First-principles data

With isotropic Eliashberg theory in r2SCAN, we obtain for PtMo5Ta6 (Immm) a r2SCAN-based critical temperature within the isotropic Migdal–Eliashberg formalism of 0.0 K.
With Boltzmann equation in r2SCAN, we obtain for BaMg2O3 (Immm) a wave-like tunneling fraction of the lattice thermal conductivity at 300 K from the Boltzmann transport equation with r2SCAN of 4.06 %, a r2SCAN Boltzmann-transport lattice thermal conductivity anisotropy (highest/lowest direction) at 300 K of 1.41, a lowest directional κ_L at 300 K (r2SCAN, phonon BTE) of 7.90 W/mK, an average phonon linewidth-to-frequency ratio at 300 K from the Boltzmann transport equation with r2SCAN of 1.84 % and an average κ_L (r2SCAN, 300 K) of 9.53 W/mK.
With DFT (r2SCAN), we obtain for a (10-12)-oriented Sc5Ge3 surface (P63/mcm) an E_surf of 1.36 J/m².
With r2SCAN+rVV10, we obtain for a (1 1 0)-oriented potassium tritelluride surface (Cmc21) an E_surf of 0.28 J/m².
With Boltzmann equation in PET-OMAD, on a structure that the potential relaxed and DFT didn't, we obtain for Sn5Se7 (P21/m) (temperature: 300) a relative weight of the Wigner coherence term in κ_lat at 300 K (BTE with an ML interatomic potential) of 19.23 %, a four-phonon scattering rate normalized to the total rate for heat-carrying phonons at 300 K (BTE with MLP force constants) of 7.9 %, a MLIP-BTE mean free path Λ_50 at 50% thermal conductivity accumulation at 300 K of 12.0 nm, a lattice contribution to the a-axis thermal conductivity at 300 K (MLFF + BTE) of 0.54 W/mK, a lattice thermal conductivity κ_b at 300 K from BTE calculations with an ML potential of 1.53 W/mK and a MLIP-based BTE lattice thermal conductivity along c at 300 K of 0.65 W/mK.
With phonons alone in r2SCAN, at 300 K, we obtain for TaSc4N5 (Immm) an electron mean free path λ at 300 K (r2SCAN) of 5.1 nm.
With DFT (r2SCAN), we obtain for the (110) surface of Sc3Pt4In (Pmma) an E_surf of 1.36 J/m².
With DFT (r2SCAN), we obtain for PbCdCa (P-62m) a density of 7.19 g/cm3, an energy above the lowest-energy combination of other phases of 9 meV per atom, an E_coh per atom of 2.50 eV per atom and a density of states at the Fermi energy of 0.18 per eV per atom.
With r2SCAN+rVV10, we obtain for aphthitalite (tripotassium sodium disulfate) a magnetization M of 0.00 μB per atom.
With r2SCAN with independent particles and HSE06's gap, we obtain for ordered AlSe0.5S0.5 (P3m1) a spread in the absorption edge across light polarizations of 0.59 eV, an ion-clamped dielectric constant within the independent-particle approximation (IPA) of 8.38, a maximum theoretical power conversion efficiency (PCE) of a solar absorber layer 500 nm thick of 28.2 % and an absorption coefficient at 589 nm of 25.19 per μm.
With DFT (r2SCAN), we obtain for cesium selenide (Pnma) a calculated Kane energy E_P of the lowest direct interband transition of 0.00 eV.
Calculations on Y4NiS3 (R-3m) with DFT (LDA) yield a density of 5.28 g/cm3, an energy above the lowest-energy combination of other phases of 62 meV per atom and a density of states at the Fermi energy of 0.56 per eV per atom.